Calculated properties

Q: What does PBEsol give for tetragonal SmGd$_2$AlN (P4/mmm)?
A: The lattice parameter along the a axis is 4.795 Å, the unit cell dimension c is 4.850 Å, the mass density is 7.532 g/cm^3 and the mean distance to the closest neighbouring atom is 2.602 Å.